DFT results

CoRhH₆ (cobalt rhodium hydride) in R3̄ was studied in hybrid DFT (HSE06), where its computed min. direct gap equals 0.886 eV.